1. Rh2GaAl in Fm-3m: r²SCAN elongation of the Wulff shape 1, degree of flatness of the equilibrium particle shape 1, weighted surface energy of the Wulff shape 1.642 J m⁻², formation energy of a 5 nm nanoparticle -0.765 eV atom⁻¹, equilibrium crystal shape (ECS) sphericity Ψ 0.91
2. Zn8Sc15SbO32 in R-3m: HSE06 formation energy per atom -2.93 eV atom⁻¹
3. ThCr2Ge2C in P4/mmm, (1 1 2) slab: r2SCAN+rVV10 workfunction 3.99 eV
4. Ta2Nb3Mo2 in R-3m: r²SCAN DFT-r2SCAN adsorption energy of atomic fluorine -2.134 eV
5. Tc6Co5Ga in Pmma: r²SCAN mean atomic volume 12.6 Å^3/atom
6. BaSn2O3 in C2/c: HSE06 calculated smallest valence-to-conduction band separation at the same k-point 2.20 eV
7. Cd2Ge2AsP3 in C2, interstitial H: the study of a defect (r2SCAN, against HSE06's band edges) formation energy of the defect with the Fermi level at mid-gap, under growth conditions that favour it 1.34 eV
8. HgCd2Te3 in Cc: r2SCAN+rVV10 calculated band gap Eg 0.61 eV
9. KCa8Mn15Sb16 in Cm: HSE06 calculated band gap Eg 0.00 eV
10. TaMn3 in P3m1: r²SCAN B0 107 GPa
11. Al2SiO5 in Pnnm: r²SCAN net magnetization 0.00 μB per atom
12. Co3Ga4(PO4)6 in P-1: r2SCAN+U shear modulus G 60 GPa, E-modulus 154 GPa
13. YCu3Ni4O12 in Im-3, (310) surface: r²SCAN surface formation energy 1.61 J m⁻²
14. MoTeSe in P-3m1: HSE06 calculated band gap Eg 0.89 eV
15. moganite (SiO2), Cu_Si: the study of a defect (r2SCAN, along one configuration coordinate) FWHM of the defect emission band at room temperature 0.71 eV, HR factor of the defect 9.2
16. LiBaMg11 in C2/m: r2SCAN+rVV10 net magnetization 0.00 μB per atom